Computed values

pristine iridium (111) substrate, N atom (bonded to 2 C and Hf, and to Ir of the surface; one of 3 alike) of intact adsorbed HfCp(NMe2)3, surface concentration Γ = 0.98 nm⁻² | r²SCAN ΔSCF on r²SCAN+rVV10 geometries (remark: not checked against measurements) | N 1s core-level shift relative to N bonded to 2 C and Hf in gas-phase HfCp(NMe2)3, with the work function of the adsorbate-free surface added 1.45 eV | initial-state part of the N 1s shift (relative to N bonded to 2 C and Hf in gaseous HfCp(NMe2)3, after adding the adsorbate-free surface's work function) 3.81 eV | final-state (screening) part of the N 1s shift (relative to N bonded to 2 C and Hf in gaseous HfCp(NMe2)3, after adding the adsorbate-free surface's work function) -2.36 eV
amorphous InGaZnO₄ quenched at 270 K/ps, In atom (bonded to 6 O; 3.48 Å from the defect) at interstitial H (charge +1; as a hydroxyl; nearest metals Zn at 2.6 Å, Ga at 2.7 Å, In at 2.7 Å, Zn at 2.7 Å and Zn at 2.8 Å) | r²SCAN (remark: such values missed their lab check, which had only other elements; a learned potential made the glass) | ¹¹⁵In quadrupolar coupling constant C_Q 156 MHz | quadrupolar asymmetry parameter ηQ 0.18
α-cristobalite SiO2(101) with 4.9 single silanols per nm², reaction O-MoOCl3* + H2S → O-MoOCl2(SH)* + HCl (co-reactant's ligand exchange; following O-H* + MoOCl4 → O-MoOCl3* + HCl; the grafted Mo is bonded to one O of the surface), 1.63 nm² cell | transition-state theory on ωB97M-V//r²SCAN+rVV10 (remark: r2SCAN+rVV10 missed its lab check on barriers; the products lie above the transition state) | log10 of the rate constant in s⁻¹ from the adsorbed state at 300 °C 6.8 | log10 of the rate constant in s⁻¹ from the adsorbed state at 400 °C 7.6
4H-SiC (space group P6₃mc), C vacancy defect adjacent to a F-for-C substitution (v_{C}–F_{C}), 4H polytype, charge 0, spin 1/2, on the quasi-cubic site of C and the quasi-cubic site of C, about C1 symmetry, nucleus: Si with 4 C at 1.85 to 1.90 Å, 2.9 Å from the atom with the most spin | r²SCAN on HSE06 geometries | integrated spin magnetization in the atom's Voronoi volume 0.026 electrons
polar o-phase (Pca21) HfO₂ (011) film with 8 layers of metal ions and vacuum on both sides, polar axis c, in-plane lattice relaxed, with areas as cut, with 1 × (OH⁻ added on the positive face and H⁺ added on the negative face) per 37 Å² cell | r²SCAN on r²SCAN+rVV10 geometries (remark: not checked against measurements; sensitive to the arrangement of H) | vacuum level (VL) offset of the +P face with respect to the −P face 1.03 eV
MoO(NH₃)Cl* dissociation to MoOCl* + NH₃* on β-Mo₂N(001) (Mo/N termination) | harmonic transition-state theory on RPBE//rev-vdW-DF2 (remark: the program warned about an electronic state) | log10 kb (s⁻¹ per site, unit coverages) at 300 °C 7.0
SiH₄ on (CH₃)₃CN-precovered Mo(110) (1.7 (CH₃)₃CN/nm²), slab cell with a surface area of 1.75 nm² | rev-vdW-DF2 (remark: this method missed its lab check on clean surfaces; an adsorbed state may be short-lived; it may split as it lands) | adsorption energy (negative values indicate binding) -2.58 eV
trigonal YOF, Zn interstitial defect (Znᵢ), under the most favourable growth conditions for the dopant, Δμ_Zn = 0 eV relative to the elemental phase | r²SCAN with HSE06 band edges (remark: a lower state may be missing; not checked against measurements) | formation energy E_f of the defect with charge +2 for a Fermi level at the top of the valence band -3.66 eV | formation energy E_f of the defect with charge +1 for a Fermi level at the top of the valence band 1.18 eV | formation energy E_f of the defect with charge 0 for a Fermi level at the top of the valence band 5.35 eV | formation energy with the Fermi level at midgap 2.98 eV
CH₃C(O)NCH₂/Rh(111) | detailed balance with unit sticking on RPBE//rev-vdW-DF2 (remark: the same calculation in rev-vdW-DF2 missed its lab check on binding energies) | log10 of the thermal desorption rate constant k_des in s⁻¹ at 200 °C 8.3 | log10 of the thermal desorption rate constant k_des in s⁻¹ at 300 °C 10.2 | log10 of the thermal desorption rate constant k_des in s⁻¹ at 400 °C 11.4
(110)-oriented rock-salt MgO/CaO superlattice, 3 and 1 cation planes in turn, stress-free, space group Pmmm, pseudocubic axes a ≤ b, single domain at 0 K and fixed strain | PBEsol (remark: not checked against measurements; r2SCAN+rVV10 misses the rise in permittivity seen in real (Be,Mg)O films) | directionally averaged static relative permittivity εr 16.3 | static permittivity ε⊥ perpendicular to the layers 13.3 | static εr (E ∥ a) 15.1 | static permittivity εb 15.1 | static dielectric constant along c 18.6
amorphous Si₃N₄, surface groups: 4.3 NH₂/nm² + 4.3 NH/nm², reaction N-H* + HfCp2Cl2 → N-Hf(C5H5)2Cl* + HCl (HfCp2Cl2 = dichlorobis(cyclopentadienyl)hafnium) at a full inhibitor layer of acetic acid (bound by AcOH + NH2* → C2H3O2* + NH3; 4.3 per nm²), in-plane cell area 1.16 nm² | r²SCAN+rVV10 (remark: not checked against measurements; its edge-sharing tetrahedra may be unusually reactive; one patch of a glass that a learned potential made; the slab has a lower form) | overall reaction energy, separated reactants to separated products 2.06 eV
monoclinic P21/c HfO₂ with 6.25% cation-site La doping and 1.56% of O sites vacant for charge compensation, εxx = εyy = +3% referred to the polar phase's (001) plane, this phase's own lowest-energy orientation, one SQS realization, Hf₃₀La₂O₆₃ | LDA (remark: not checked against measurements) | shortest axis of the pseudocubic unit cell 5.060 Å | intermediate axis length of the pseudocubic unit cell 5.153 Å | longest edge of the pseudocubic cell 5.368 Å
H-capped Si(111) (one H per first-layer Si) functionalized with 2.6 F per nm² by displacement of H, recoil ejection of SiF from the surface, SiF group with 3 Si–Si bonds to the solid and its Si at 1.62 Å below the outermost atom, launched as a whole with 7.678 eV along the outward normal, 1.15 nm² surface cell, T = 0 K, single trajectory | r²SCAN molecular dynamics | perpendicular kinetic energy E⊥ of SiF at 10.3 fs 6.55 eV | perpendicular kinetic energy E⊥ of SiF at 20.8 fs 4.33 eV | perpendicular kinetic energy E⊥ of SiF at 34.3 fs 2.28 eV | perpendicular kinetic energy E⊥ of SiF at 52.3 fs 1.42 eV | perpendicular kinetic energy E⊥ of SiF at 74.8 fs 0.84 eV | perpendicular kinetic energy E⊥ of SiF at 107.8 fs 0.39 eV
the gas-phase dissociation guan⁺ (rearranged) → (CH3)2CHNC(N(CH3)2)NC(CH3)2 + H⁺, parent molecule: the neutral radical of the N,N'-diisopropyl-2-dimethylamidoguanidinato ligand | ωB97M-V//ωB97X-D3(BJ) (remark: not checked against measurements) | dissociation energy (T = 0 K) 9.12 eV
amorphous Al2O3 with 7.2 OH per nm², reaction O-H* + InMe3 → O-InMe2* + CH4 (InMe3 = trimethylindium), 1.11 nm² cell | r²SCAN+rVV10 (remark: one patch of a glass that a learned potential made; the slab has a lower form) | H–C separation at the saddle point for the bond that forms 1.44 Å | In–O separation at the saddle point for the bond that forms 3.16 Å | O–H separation at the saddle point for the bond that breaks 1.21 Å | In–C separation at the saddle point for the bond that breaks 2.35 Å | lower bound on the saddle-point imaginary frequency 1012 cm⁻¹ | ZPE contribution to the energy of the transition state measured from the separated reactants -0.05 eV
Ga (space group Cmce), r²SCAN meta-GGA geometry, axes labelled b, c, a from longest to shortest | PBEsol | average Fermi velocity 12.4 ×10⁵ m/s
the reaction CH3Cl* → CH3* + Cl* on Si-terminated CoSi2(111) | rev-vdW-DF2 | r(C···Cl) of the scissile bond in the transition structure 2.40 Å | abs(ν_imag) at the TS, rigid slab 385 cm⁻¹ | net adsorbate charge at the transition state from Bader analysis -0.38 e | change in forward activation energy on including zero-point energy -0.07 eV
gas-phase dissociative electron attachment e⁻ + Co(EtCp) → Co⁻ + EtCp | ωB97M-V//ωB97X-D3(BJ) (remark: not checked against measurements; unsure, as CCSD(T) disagrees) | thermochemical threshold Eth(0 K) 1.95 eV
amorphous mixed oxide of indium, gallium and zinc in the atomic proportions 1:3:2, O atom (bonded to 3 In and 1 Zn; 3.79 Å from the defect) at interstitial H (charge -1; as a hydroxyl; nearest metals Ga at 2.4 Å, Zn at 2.5 Å, In at 3.1 Å, Ga at 3.4 Å and Zn at 3.7 Å) | r²SCAN (remark: such values missed their lab check; a learned potential made the glass; it may ionize in a larger cell; metals trap two of the electrons, and in HSE06 such forms are almost never as stable as charge +1) | electric quadrupole coupling constant C_Q of the O-17 nucleus 2.50 MHz | quadrupolar asymmetry parameter ηQ 0.86
HCl adsorbate on a bare m-ZrO₂(001) slab, coverage 0.93 per nm², reacted: split into Cl (on Zr) and H (on O), 1 Cl-H bond opened | r²SCAN+rVV10 (remark: the surface is metastable, as it has a lower form) | nonlocal correlation contribution to the adsorption energy (dispersion) -0.19 eV
gas-phase reaction AsI3 → AsI2 + I | r²SCAN-D4//PBE0-D3(BJ) | enthalpy of bond dissociation at 298 K 177.6 kJ/mol
amorphous mixed oxide of indium, gallium and zinc in the atomic proportions 3:1:1, Ga atom (neighbours O at 1.86, 1.87, 1.88 and 1.89 Å; nearest metal Ga at 2.98 Å; 3.97 Å from the defect) at an O vacancy holding one H (charge 0; as H on metal; the missing O was bonded to 2 In, 1 Ga and 1 Zn; nearest metals In at 2.0 Å, In at 2.1 Å, In at 2.5 Å, Zn at 2.6 Å and Ga at 3.2 Å) | LAK on r²SCAN geometries (remark: not checked against measurements; a learned potential made the glass; the isotropic part lacks core polarization; this form is never the stable one in HSE06) | isotropic hyperfine parameter for ⁶⁹Ga 45.6 MHz | principal value of A(⁶⁹Ga) with the smallest magnitude 41.9 MHz | ⁶⁹Ga hyperfine coupling Ayy (intermediate-magnitude principal value) 42.1 MHz | largest-magnitude ⁶⁹Ga A-tensor principal component 52.7 MHz
third transition state in the aqueous cleavage of the Si-N bond of Si(NH2)2-NH in the ring Si(NH2)2NH(SiH2NH)2 (a cluster model of silicon nitride) by OH⁻, 3 further explicit waters, etchant at 1 mol/L, associative path; at this point: H transfer | B3LYP-D4/C-PCM | r(Si–N_leaving) 1.914 Å | unsigned wavenumber of the imaginary mode 669 cm⁻¹
the aqueous cleavage of the Si-Si bond of Si(SiH3)2(OH)-SiH3 (a cluster model of silicon) by HF with HCl, 3 further explicit waters, etchant at 1 mol/L, its parts already together, associative path | ωB97M-V/SMD//B3LYP-D4 (remark: this method missed its lab check; the change with temperature is unreliable) | Gibbs free energy of activation ΔG‡ at 80 °C for the greatest climb from the reactants or any previously reached minimum 127.2 kJ/mol | log10 of the Eyring rate constant per bond (s⁻¹) at 80 °C and 1 M preassociated etchant -6.0
hydrogenated amorphous silicon carbide (SiC:H) with 42% H (modelled as Si40C44H60), reaction Si-Si + HCl → Si-Cl + H-Si of one molecule with one Si-Si bond, at one 2.39 Å bond picked as typical, with the attacked Si bonded to 2 C and 2 Si, and the leaving Si to 1 H, 2 C and 1 Si at angles of 98°, 116° and 116° to the bond | transition-state theory on r²SCAN+rVV10 (remark: not checked against measurements; the glass is a bond-switching model; no tunnelling or back reaction) | base-10 logarithm of the ZPE-inclusive rate prefactor in s⁻¹ at 900 °C 12.9
the reaction cyclo[C(C)CCHCHCH]* → CCHCHCHCC* on Ru(0001) | RPBE//rev-vdW-DF2 (remark: not checked against measurements) | ΔE of reaction with adsorbates at infinite separation -0.47 eV
cobalt silicide (CoSi) (space group P2₁3) | r²SCAN | bulk DOS at the Fermi level 0.141 states/(eV atom)
splitting of chemisorbed SiF₃I into adsorbed SiF₂I and a fluorine adatom on Si-terminated NiSi₂(111) | r²SCAN+rVV10//rev-vdW-DF2 (remark: not checked against measurements) | ΔE of reaction with adsorbates at infinite separation -0.80 eV
(110) surface of ZnF₂, reaction Zn(hfac)* + F* + Hhfac(g) → Zn(hfac)2* + HF(g) at a top Zn atom (originally bonded to 5 F), 1.65 nm² slab cell | rev-vdW-DF2//r²SCAN+rVV10 (remark: not checked against measurements; a state may be metastable) | reaction energy of ligand uptake 0.77 eV
single K atom on freestanding graphene with a divacancy reconstructed into three pentagons and three heptagons | rev-vdW-DF2 on r²SCAN+rVV10 geometries (remark: not checked against measurements) | out-of-plane migration barrier through the layer from the landing site 11.89 eV
amorphous mixed oxide of indium, gallium and zinc in the atomic proportions 2:1:1, In atom (bonded to 5 O; 3.46 Å from the defect) at interstitial H (charge -1; as H on metal; nearest metals Ga at 1.5 Å, In at 2.3 Å, In at 2.9 Å, In at 3.1 Å and In at 3.3 Å) | HSE06 on r²SCAN geometries (remark: such values missed their lab check, which had only other elements; a learned potential made the glass; usually not the lowest form at this charge; includes a lasting rearrangement of the glass) | ¹¹⁵In quadrupolar coupling constant C_Q -326 MHz
Ge (space group Fd-3m), ordered alloy with Si substituting for 1 of 2 Ge atoms, electrically neutral F-43m cell of GeSi, tensile test along [111], fully relaxed apart from the imposed strain | r²SCAN | transverse strain along [1-10] at 1% tensile strain -0.1 % | transverse strain along [1-10] at 2.5% tensile strain -0.3 % | transverse strain along [1-10] at 5% tensile strain -0.6 % | transverse strain along [1-10] at 7.5% tensile strain -0.8 % | transverse strain along [1-10] at 10% tensile strain -1.0 % | transverse strain along [1-10] at 12.5% tensile strain -1.1 %